Within HISS, the complex formed by O-site N and O-site N in m-hafnium oxide (at O sites with 3 Hf neighbors (average 2.08 Å) and 3 Hf neighbors (average 2.08 Å), spin moment 1 μB in the +1 charge state and 0 μB in the 0 charge state) (remark: it has rearranged away from the named sites; one charge is never the lowest (negative U); such values missed their lab check) is found to have a photon energy of vertical emission on electron capture at charge +1, if radiative of 1.71 eV and a vertical photoionization energy for electron emission from charge state 0 of 4.59 eV.

Zr-site La in HZO in Pc (spin-polarized, total moment 2 μB at charge state +1 and 1 μB at charge state 0) was studied in HISS (remark: the same atoms are lower as another defect; such values missed their lab check), where its photon energy of vertical emission on electron capture at charge +1, if radiative equals 4.05 eV.

Ga on Al's site next to a vacancy of N in wurtzite AlN in P63mc (net spin 1 μB at charge 0 and 0 μB at charge -1, in a metastable form at charge 0) was studied in HSE06 (remark: such energies were too low in their lab check), where its photon energy of vertical emission on electron capture at charge 0, if radiative equals 0.36 eV, its vertical photoionization energy for electron emission from charge state -1 equals 1.93 eV, its classical (Franck-Condon) emission energy for radiative hole capture at charge -1 equals 3.67 eV and its vertical excitation energy from the VBM to the defect level, initial charge state 0 equals 5.23 eV.

Within HSE06, Y-site Zn in bixbyite yttrium oxide (Y sublattice position coordinated by 6 O atoms, mean separation 2.28 Å, total spin magnetization 1 μB (charge state 0), 0 μB (charge state -1)) (remark: the same atoms are lower as another defect; the host also self-traps holes; such energies were too low in their lab check) is found to have a classical (Franck-Condon) emission energy for radiative hole capture at charge -1 of 0.10 eV and a vertical excitation energy from the VBM to the defect level, initial charge state 0 of 2.31 eV.